{"formula": "4H-SnSe2", "sg": "P63mc", "xc": "optB86b-vdW", "volumetric mass density [g/cm³]": 5.85, "energy relative to competing phases [meV/atom]": -19, "measured": "SnSe2 (trigonal, P-3m1): density 6.01 g/cm³"}